Computed values

amorphous InGaZnO4 (quenching rate = 270 K/ps) with one O atom replaced by F, O site coordinated by two Ga (1.88, 2.22 Å) and two In (2.18, 2.30 Å) in the pristine host, Fermi level at CBM, relative to ½F2 and ½O2 by DD-PBE0 (remark: a learned potential made the glass; not checked against measurements; one site in one model; may include the glass's own relaxation) => energy required to form the defect in charge state +1 -0.10 eV
CCHCHC adsorbed on N/Ti-terminated TiN(100) by r2SCAN+rVV10//rev-vdW-DF2 (remark: the same calculation in rev-vdW-DF2 missed its lab check) => formation energy (reference species: CH4(g), H2(g)) 7.56 eV
SiCH3 adsorbed on the Si-terminated (112) surface of tetragonal WSi2 by rev-vdW-DF2 (remark: this method missed its lab check) => ΔE_form with CH4, SiH4 and H2 gases as the energy reference -0.17 eV
Cl_O defect in a-In-Ga-Zn-O with a cation ratio of In:Ga:Zn = 1:1:2, O position with first-shell Zn at 1.97, 2.07 Å and In at 2.13, 2.29 Å in the undefected host, EF at the CB minimum, (1/2)Cl2 and (1/2)O2 as energy references by r2SCAN (remark: a learned potential made the glass; not checked against measurements; one site in one model; in a larger cell the conduction band may take its electrons; includes a lasting rearrangement of the glass) => energy required to form the defect in charge state -1 4.25 eV
Ir(C2H4)* on CO-precovered Ir(111), 3.9 CO nm⁻², surface cell area 1.03 nm² by optB88-vdW//rev-vdW-DF2 (remark: the same calculation in rev-vdW-DF2 missed its lab check on clean surfaces) => formation energy with Ir(s), CH4(g) and H2(g) as reference states 2.22 eV, adsorption energy penalty vs. the clean surface (positive = weaker binding) 0.19 eV
CF3C(O)2CHC(CF3)O on the (211) surface of rhodium by r2SCAN+rVV10//rev-vdW-DF2 (remark: the same calculation in rev-vdW-DF2 missed its lab check; the slab's lower magnetic state isn't used) => formation energy referenced to gas-phase H2O, CH4, HF and H2 9.02 eV
O vacancy near an interface of the Hf0.5Zr0.5O2/SiO2/Si(001) stack, 1.8 Å into the amorphous Hf0.5Zr0.5O2 from interface 3, the second interface of SiO2 with Hf0.5Zr0.5O2, at a site bonded to 1 Hf + 1 Si, Fermi level at the VBM of Si, against O2 molecules by r2SCAN (remark: one site in one model; not converged with the cell's size; not checked against measurements) => formation energy of the +1 charge state 7.54 eV
N dopant at the O site of amorphous In-Ga-O with cation ratio In:Ga = 1:5, at an O site with original bond lengths of 1.87 and 1.94 Å (Ga–O) and 2.16 Å (In–O), EF at the CBM, relative to ½N2 and ½O2 by HISS (remark: a learned potential made the glass; not checked against measurements, and a related check on crystals missed; one site in one model; includes a lasting rearrangement of the glass) => energy required to form the defect in charge state +1 6.15 eV
CHCCC* on Al-terminated θ-CuAl2(001) by RPBE//rev-vdW-DF2 (remark: the same calculation in rev-vdW-DF2 missed its lab check) => formation energy (reference species: CH4(g), H2(g)) 7.06 eV
CH3CHCH3 adsorbed on tetragonal MoSi2(110) with mixed Mo/Si termination by rev-vdW-DF2 (remark: this method missed its lab check) => formation energy (reference species: CH4(g), H2(g)) 1.51 eV
Si-terminated HfSi(210) (lattice constants b < c < a) with adsorbed NH2 by RPBE//rev-vdW-DF2 (remark: the same calculation in rev-vdW-DF2 missed its lab check) => formation energy (reference species: NH3(g), H2(g)) -0.30 eV
amorphous Mo2C with an Mo vacancy, averaged over the different sites by PBEsol on r2SCAN geometries (remark: not checked against measurements; a learned potential made the glass; sites were chosen for an easy hop of the host's atom) => vacancy formation energy with μ_Mo = E_bulk(Mo) 2.34 eV
O interstitial in amorphous In-Zn-O (In:Zn = 5:1), at a site where it rests at charge 0 as a peroxide ion, with O bonded to Zn at 2.05 Å, In at 2.30 Å, In at 2.37 Å, and O bonded to In at 2.12 Å, In at 2.23 Å, In at 2.39 Å, Fermi level at the conduction band minimum, against ½O2 by HSE06 (remark: a learned potential made the glass; not checked against measurements, and a related check on crystals missed; a single hole may be bound too weakly; one site in one model; includes a lasting rearrangement of the glass) => energy required to form the defect in charge state -1 0.28 eV
atomic Mo adsorbed on Mo(111) by RPBE//rev-vdW-DF2 (remark: the same calculation in rev-vdW-DF2 missed its lab check) => formation energy relative to Mo(s) 0.17 eV
TiBr/TiSi2(021) adsorption system (C49 phase, Si outermost layer, axes ordered a < c < b) by rev-vdW-DF2 (remark: this method missed its lab check) => formation energy with Ti(s), HBr(g) and H2(g) as reference states -2.70 eV
Al(N(CH3)2)(acac) adsorbed on Al-terminated RuAl(100), acac: acetylacetonate by optB88-vdW//rev-vdW-DF2 (remark: the same calculation in rev-vdW-DF2 missed its lab check) => formation energy (reference states: Al(s), CH4(g), H2O(g), NH3(g), H2(g)) 2.02 eV
SiIOCH3 on Si-terminated TaSi2(10-12) by RPBE//rev-vdW-DF2 (remark: the same calculation in rev-vdW-DF2 missed its lab check; a pose with a barely broken bond is lower; some starts fell apart, so it may be short-lived) => formation energy w.r.t. CH4(g), H2O(g), SiH4(g), HI(g) and H2(g) 0.03 eV
Al/Ir-terminated IrAl(110) surface with adsorbed Al(CH3CH(CH2)CH3)3Cl by r2SCAN+rVV10//rev-vdW-DF2 (remark: the same calculation in rev-vdW-DF2 missed its lab check; a bond is so stretched that an adsorbate may be little more than its pieces) => formation energy taking Al(s), CH4(g), HCl(g) and H2(g) as the reference states 5.81 eV
O-vacancy defect near the interface of an amorphous ZrO2 film on amorphous Al2O3, mixed Al/Zr coordination (2 Al, 1 Zr), 0.5 Å inside a-Al2O3 from interface 2, EF at the top of the a-ZrO2 valence band, μ set by molecular O2 by r2SCAN (remark: one site in one model; not checked against measurements) => formation energy of the +1 charge state 3.34 eV, formation energy of the 0 charge state 5.83 eV
O-vacancy defect near the interface of an amorphous SiO2 film on amorphous InGaZnO4, layer: amorphous SiO2, distance from interface 1: 5.6 Å, bonded atoms: 2 Si, Fermi level: VBM of a-InGaZnO4, reference: O2 molecules by r2SCAN (remark: one site in one model; not converged with the cell's size; not checked against measurements) => formation energy of the +2 charge state 0.43 eV, formation energy of the +1 charge state 2.86 eV
O-vacancy defect near the interface of an amorphous Hf0.5Zr0.5O2 film on amorphous SiO2, layer: amorphous SiO2, distance from interface 1: 3.1 Å, bonded atoms: 2 Si, Fermi level: VBM of a-Hf0.5Zr0.5O2, reference: O2 molecules by HISS (remark: one site in one model; a nearby site is lower; a lower state of another sort isn't counted; not checked against measurements) => formation energy of the +1 charge state 3.59 eV
SiH2N(CH3)2 adsorbed on Si-terminated ZrSi2(021) (axes c < a < b) by optB88-vdW//rev-vdW-DF2 (remark: the same calculation in rev-vdW-DF2 missed its lab check) => formation energy referenced to gas-phase CH4, NH3, SiH4 and H2 0.22 eV
cyclo[C(CH2CH3)(Si)CHCHCHCH]/CoSi2(111) adsorption system (Si-terminated surface) by r2SCAN+rVV10//rev-vdW-DF2 (remark: the same calculation in rev-vdW-DF2 missed its lab check) => ΔE_form with CH4, SiH4 and H2 gases as the energy reference 6.64 eV
Ta(N(CH3)2)(NH3) adsorbed on N-terminated ε-TaN(10-11) by r2SCAN+rVV10//rev-vdW-DF2 (remark: the same calculation in rev-vdW-DF2 missed its lab check) => formation energy taking Ta(s), CH4(g), NH3(g) and H2(g) as the reference states -0.07 eV